DFT results

ZrBa₂GeO₆ (Fm-3m) was studied in r2SCAN, where its formation energy equals -3.02 eV atom⁻¹.

Sc3Ru (Pnma) was studied in r2SCAN, where its formation energy equals -0.37 eV atom⁻¹.

ZnV₂N (P6₃/mmc) was studied in r2SCAN, where its formation energy equals -0.76 eV atom⁻¹.

SrAu3Ga4 (P4/mmm) was studied in r2SCAN, where its formation energy equals -0.48 eV atom⁻¹.

Within r2SCAN+rVV10, Li₃NaCs₂As₂ (Pm) is found to have a formation energy of -0.64 eV atom⁻¹.

Ag₄TeO₅ (I4/m) was studied in r2SCAN, where its formation energy equals -0.53 eV atom⁻¹.

Zn₂₀Rh₂U (Fd-3m) was studied in r2SCAN, where its formation energy equals -0.21 eV atom⁻¹.

Pd4Au4Sn (I4/mmm) was studied in r2SCAN, where its formation energy equals -0.18 eV atom⁻¹.

Al₃Ag₈Sr₃ (C2/m) was studied in r2SCAN, where its formation energy equals -0.23 eV atom⁻¹.

Within r2SCAN, Sn₁₂Au₆Ge (R-3) is found to have a formation energy of -0.02 eV atom⁻¹.

Within r2SCAN, U6Ni (I4/mcm) is found to have a formation energy of -0.01 eV atom⁻¹.

Al₃Pd₂Ca₂ (C2/m) was studied in r2SCAN, where its formation energy equals -0.72 eV atom⁻¹.

Within r2SCAN, TiTa14W (Cmmm) is found to have a formation energy of 0.00 eV atom⁻¹.

AgTe (C2/m) was studied in r2SCAN+rVV10, where its formation energy equals 0.05 eV atom⁻¹.

Y5Ga2Si2 (Cmce) was studied in r2SCAN, where its formation energy equals -0.72 eV atom⁻¹.

AlZnNi₄ (C2/m) was studied in r2SCAN, where its formation energy equals -0.26 eV atom⁻¹.

Within r2SCAN, AlGaNi₂Fe₂Ti₂ (P-4m2) is found to have a formation energy of -0.44 eV atom⁻¹.

C6H4BrNO2 (P21/c) was studied in r2SCAN+rVV10, where its formation energy equals -0.27 eV atom⁻¹.

PaKRbO₄ (I4mm) was studied in r2SCAN, where its formation energy equals -2.66 eV atom⁻¹.

Within r2SCAN, Al₂Ir₂CrTi₂Mg (P-4m2) is found to have a formation energy of -0.70 eV atom⁻¹.

Within r2SCAN+rVV10, TlSeS₂ (P1) is found to have a formation energy of -0.11 eV atom⁻¹.

Within r2SCAN, PuLiNaS₃ (P2₁/m) is found to have a formation energy of -1.65 eV atom⁻¹.

Within r2SCAN+rVV10, Ba2Ca2BiSbO (I4mm) is found to have a formation energy of -1.86 eV atom⁻¹.

Within r2SCAN+rVV10, EuN₂H₁₄B₂ (Pbcn) is found to have a formation energy of -0.42 eV atom⁻¹.

Mo₈ZnO₁₀ (I4₁) was studied in r2SCAN+U, where its formation energy equals -1.41 eV atom⁻¹.

BeTh₂C₂ (I4/mmm) was studied in r2SCAN, where its formation energy equals -0.38 eV atom⁻¹.

Ti3VFe8 (R3m) was studied in r2SCAN, where its formation energy equals -0.15 eV atom⁻¹.

Within r2SCAN+rVV10, CuRuBa₂N (P4/mmm) is found to have a formation energy of -0.25 eV atom⁻¹.

Within r2SCAN+U, GaWMoO6 (Pc) is found to have a formation energy of -2.11 eV atom⁻¹.

Within r2SCAN, Cd₂K₂Cs₄O (C2/m) is found to have a formation energy of -0.35 eV atom⁻¹.

Within r2SCAN+rVV10, C3H5N2NaO4S (P21/c) is found to have a formation energy of -0.72 eV atom⁻¹.

Within r2SCAN, Zn2Ga3Al7 (P2/m) is found to have a formation energy of 0.11 eV atom⁻¹.